According to GGA-PBEsol, PtPdGeSi [#6] has an atomic volume of 15.4 A^3/atom.